formula	space group	theory	result
Rb2UO4 (rubidium uranium oxide)	I4/mmm	rVV10+U	electron band mass 2.13 m_0
CaHOBr	P63mc	LDA	electron band mass 0.34 m_0
Zr3Ni4	I4/mmm	BEEF-vdW	average volume per atom 16.0 Å^3/atom
intermetallic MoPt4	I4/mmm	PBEsol	average DOS within approximately ±0.2 eV of the Fermi level 1.019 states/eV per atom
VP4	C2/c	LDA	average DOS within approximately ±0.2 eV of the Fermi level 0.480 states/eV per atom
intermetallic Fe3PdNi12	P4/mmm	PBEsol	lowest zone-center optical phonon frequency (negative if imaginary) 87.70 1/cm
SrB2O4	Cccm	SCAN	orientationally averaged effective hole mass (harmonic average) 2.220 m_0; median optical transition energy 14.31 eV
In2Al5Sb6As	R3m	HSE06	calculated lowest direct bandgap 0.573 eV; median optical transition energy 4.139 eV